With r2SCAN meta-GGA, we obtain for Cd4Cu2S5O (C2/m) (at 10 GPa) an electronic DOS in a window of about ±0.4 eV centered on the Fermi energy of 0.184 states/eV per atom. With r2SCAN meta-GGA, we obtain for KFeO3 (Pm-3m, cubic) (uud spin arrangement) an electronic DOS in a window of about ±0.4 eV centered on the Fermi energy of 0.461 states/eV per atom, a spin polarization near EF of -28.71 %, a largest single-site spin moment (m_max) of 2.841 Bohr magnetons and an energy difference E − E(ferromagnetic start) of 285.9 meV per Fe atom. Calculations on FeMoCo16 (C2/m, monoclinic) with HISS yield an electronic DOS in a window of about ±0.4 eV centered on the Fermi energy of 0.222 states/eV per atom, a spin polarization near EF of 13.94 % and a largest single-site spin moment (m_max) of 3.291 Bohr magnetons. Calculations on MoW3Rh8 (Cm, monoclinic) (chemically ordered, Cm) with BEEF-vdW yield an electronic DOS in a window of about ±0.4 eV centered on the Fermi energy of 0.766 states/eV per atom.